## B2 CoFe (Pm-3m), under biaxial strain of -2% in the (111) plane
LAK results
density of states N(E) averaged over approximately E_F ± 0.2 eV: 0.308 states/eV per atom
Fermi velocity averaged over the Fermi surface: 7.035 10⁵ m/s
spin polarisation near the Fermi level: -20.61 %
maximum atom-resolved spin moment: 3.063 μ_B
observed: unstrained CoFe (Pm-3m): ordered moment = 2.8 μB (for Fe, ordered alloy, approximate, neutron diffraction and magnetization)

## Be-Au compound Be2Au (Fd-3m)
DFT (LDA) results
density of states N(E) averaged over approximately E_F ± 0.2 eV: 0.126 states/eV per atom

## Zr-Pd-Hg compound Zr4PdHg (P4/mmm)
DFT (LDA) results
density of states N(E) averaged over approximately E_F ± 0.2 eV: 0.747 states/eV per atom

## Ru-Sn compound RuSn2 (I4/mcm), under biaxial strain of -1% in the (110) plane
optB88-vdW results
density of states N(E) averaged over approximately E_F ± 0.2 eV: 0.756 states/eV per atom
E(ε) − E(0): 2.749 meV/atom
mean in-plane stress (negative in compression): -2.084 GPa

## MoSe3TeZr (P3m1), under biaxial strain of +0.5% in the (0001) plane
DFT (LDA) results
density of states N(E) averaged over approximately E_F ± 0.2 eV: 0.401 states/eV per atom
E(ε) − E(0): 0.239 meV/atom
mean in-plane stress (negative in compression): 0.609 GPa

## SrLaAu2P2 (strontium lanthanum gold phosphide) (P-3m1)
DFT-HSE06 results
density of states N(E) averaged over approximately E_F ± 0.2 eV: 0.304 states/eV per atom

## TaP (P-62m)
DFT-r2SCAN results
density of states N(E) averaged over approximately E_F ± 0.2 eV: 0.380 states/eV per atom

## Au3Ag2 (C2/m), +2.4% biaxial strain in the (001) plane, other dimensions held
DFT (LDA) results
density of states N(E) averaged over approximately E_F ± 0.2 eV: 0.265 states/eV per atom

## ZnLaScCd (F-43m)
vdW-DF2 results
density of states N(E) averaged over approximately E_F ± 0.2 eV: 1.356 states/eV per atom
Fermi velocity averaged over the Fermi surface: 2.381 10⁵ m/s

## Ni2AgGe (nickel silver germanide) (P4/mmm)
N12 results
remark: doubtful: it relaxed to a cell whose proportions differ from the given one's by over 8%
density of states N(E) averaged over approximately E_F ± 0.2 eV: 0.553 states/eV per atom
Fermi velocity averaged over the Fermi surface: 3.603 10⁵ m/s

## W-Mo-Sn compound WMoSn (I4/mmm), under biaxial strain of -1% in the (001) plane
vdW-DF3-opt2 results
density of states N(E) averaged over approximately E_F ± 0.2 eV: 0.337 states/eV per atom

## Fe-Co-Pd compound Fe2Co3Pd (P4mm)
BLYP results
density of states N(E) averaged over approximately E_F ± 0.2 eV: 1.130 states/eV per atom
spin polarisation near the Fermi level: -76.49 %
maximum atom-resolved spin moment: 2.783 μ_B

## Cd3S2Se2Sn (Cmmm), in the Pb3SnS2Se2 lattice
r2SCAN+SOC results
density of states N(E) averaged over approximately E_F ± 0.2 eV: 0.127 states/eV per atom

## Ru-Pt compound RuPt (Pmma)
BEEF-vdW results
density of states N(E) averaged over approximately E_F ± 0.2 eV: 1.712 states/eV per atom
Fermi velocity averaged over the Fermi surface: 2.813 10⁵ m/s

## Ir-Pt compound IrPt3 (Pmmm)
DFT (LDA) results
density of states N(E) averaged over approximately E_F ± 0.2 eV: 1.501 states/eV per atom
Fermi velocity averaged over the Fermi surface: 3.310 10⁵ m/s

## In4NAs3 (Pmm2), on the lattice of In4NP3
optB88-vdW results
density of states N(E) averaged over approximately E_F ± 0.2 eV: 0.045 states/eV per atom

## Hg2Li2PSb (R3m), -1.5% axial strain in the [1-100] direction
BLYP results
density of states N(E) averaged over approximately E_F ± 0.2 eV: 0.100 states/eV per atom

## GeSi3TiV (C2)
DFT-r2SCAN results
density of states N(E) averaged over approximately E_F ± 0.2 eV: 0.315 states/eV per atom
free-carrier plasma energy averaged over all directions: 3.897 eV
orientationally averaged ρλ figure of merit: 19.05 10⁻¹⁶ Ω m²

## Ta-Ni compound TaNi5 (Cmmm), under biaxial strain of -0.75% in the (001) plane
r2SCAN+rVV10 results
density of states N(E) averaged over approximately E_F ± 0.2 eV: 0.780 states/eV per atom
E(ε) − E(0): 1.295 meV/atom
mean in-plane stress (negative in compression): -2.395 GPa

## hexagonal NiS
DFT (LDA) results
density of states N(E) averaged over approximately E_F ± 0.2 eV: 0.613 states/eV per atom
Fermi velocity averaged over the Fermi surface: 3.660 10⁵ m/s
ΔE (vs. R3m phase): 95.70 meV/atom

## L12 CrNi3 (Pm-3m), -2% axial strain in the [001] direction
AM05+SOC results
density of states N(E) averaged over approximately E_F ± 0.2 eV: 1.189 states/eV per atom
maximum atom-resolved spin moment: 2.119 μ_B
largest orbital moment magnitude on any atom: 0.013 μ_B

## Ru2C (ruthenium carbide) (Pnnm)
DFT (LDA) results
density of states N(E) averaged over approximately E_F ± 0.2 eV: 1.034 states/eV per atom

## D03-ordered AlFe3, under biaxial strain of +2% in the (001) plane
DFT-r2SCAN results
density of states N(E) averaged over approximately E_F ± 0.2 eV: 0.577 states/eV per atom
Fermi velocity averaged over the Fermi surface: 4.292 10⁵ m/s
spin polarisation near the Fermi level: -40.99 %
maximum atom-resolved spin moment: 2.636 μ_B
E(ε) − E(0): -12.97 meV/atom
mean in-plane stress (negative in compression): -2.660 GPa
observed: unstrained AlFe3 (D03, Fm-3m): ordered moment = 1.46 μB (for Fe, Fe1 site)

## Co2AlSi2 (cobalt aluminum silicide) (P-3m1), under biaxial strain of +0.75% in the (10-10) plane
r2SCAN+rVV10 results
density of states N(E) averaged over approximately E_F ± 0.2 eV: 0.285 states/eV per atom

## AsP2SeY4 (P2/m), under biaxial strain of +0.75% in the (001) plane
BEEF-vdW results
density of states N(E) averaged over approximately E_F ± 0.2 eV: 0.230 states/eV per atom
E(ε) − E(0): 1.209 meV/atom
mean in-plane stress (negative in compression): 1.113 GPa

## La-Sc-Ga compound LaScGa2 (P4/mmm)
HISS results
density of states N(E) averaged over approximately E_F ± 0.2 eV: 0.437 states/eV per atom
Fermi velocity averaged over the Fermi surface: 5.300 10⁵ m/s
modulus of rigidity (Hill average): 41.74 GPa
E_VRH: 104.3 GPa
elastic stiffness constant C11: 93.69 GPa
elastic stiffness constant C12: 60.38 GPa

## infinite-layer CuO2Sr, +2.25% axial strain in the [100] direction
DFT-HSE06 results
density of states N(E) averaged over approximately E_F ± 0.2 eV: 0.143 states/eV per atom
E(ε) − E(0): 3.415 meV/atom
applied uniaxial stress (σ > 0 for tension): 3.599 GPa

## CaYGaSi (calcium yttrium gallium silicide) (Amm2)
DFT-PBEsol results
density of states N(E) averaged over approximately E_F ± 0.2 eV: 0.661 states/eV per atom
modulus of rigidity (Hill average): 45.81 GPa
E_VRH: 111.4 GPa
free-carrier plasma energy averaged over all directions: 2.760 eV
orientationally averaged ρλ figure of merit: 19.57 10⁻¹⁶ Ω m²
Poisson's ratio (Voigt–Reuss–Hill average): 0.216

## Zr-Hf-Ru compound ZrHfRu2 (P4/mmm)
DFT-PBEsol results
density of states N(E) averaged over approximately E_F ± 0.2 eV: 0.267 states/eV per atom
Fermi velocity averaged over the Fermi surface: 5.312 10⁵ m/s
modulus of rigidity (Hill average): 95.51 GPa
E_VRH: 248.2 GPa
elastic stiffness constant C11: 381.0 GPa
elastic stiffness constant C12: 118.5 GPa

## CaPdAg (Imma)
r2SCAN+rVV10+SOC results
density of states N(E) averaged over approximately E_F ± 0.2 eV: 0.315 states/eV per atom

## AgCuFrPo2 (I-4m2)
DFT-HSE06 results
density of states N(E) averaged over approximately E_F ± 0.2 eV: 0.327 states/eV per atom

## Ti-W-Zn compound Ti3WZn2 (P4/mmm), in the Ti3WAl2 lattice
DFT-PBEsol results
density of states N(E) averaged over approximately E_F ± 0.2 eV: 0.809 states/eV per atom
free-carrier plasma energy averaged over all directions: 3.445 eV
in-plane Drude plasma frequency: 3.924 eV
Drude plasma frequency for light polarized along c: 2.191 eV
orientationally averaged ρλ figure of merit: 13.29 10⁻¹⁶ Ω m²
in-plane ρ_0 × λ (⊥ c): 10.46 10⁻¹⁶ Ω m²